Computed values

Within r2SCAN meta-GGA, α-Rh2As (remark: not checked against measurements) is found to have a squared Drude plasma energy of 39.8 eV².

Pd5Ca (P6/mmm) was studied in r2SCAN meta-GGA (remark: not checked against measurements), where its square of the intraband plasma energy along the a axis equals 21.3 eV² and its square of the intraband plasma energy along the c axis equals 33.1 eV².

Within r2SCAN meta-GGA, B27 TiSi (remark: not checked against measurements) is found to have a square of the intraband plasma energy along the a axis of 5.83 eV², a squared Drude plasma frequency (ħω_p)² along b of 6.24 eV² and a square of the intraband plasma energy along the c axis of 6.03 eV².

Within r2SCAN meta-GGA, InCu4Ca (F-43m) (remark: not checked against measurements) is found to have a squared Drude plasma energy of 26.5 eV².

A15 Mo3Si (Pm-3n) was studied in r2SCAN meta-GGA (remark: not checked against measurements), where its squared Drude plasma energy equals 34.3 eV².

Within r2SCAN with spin–orbit coupling, L12 Rh3Ta (remark: not checked against measurements) is found to have a squared Drude plasma energy of 30.9 eV².

Pt2Al3 (P-3m1) was studied in r2SCAN meta-GGA (remark: not checked against measurements), where its square of the intraband plasma energy along the a axis equals 36.8 eV² and its square of the intraband plasma energy along the c axis equals 18.6 eV².

Within RPBE, eta2-CuAl (C2/m) (remark: not checked against measurements) is found to have a ħ²ω_p,xx² (along a) of 35.5 eV², a ħ²ω_p,yy² (along b) of 49.9 eV² and a squared Drude plasma energy, zz of 46.1 eV².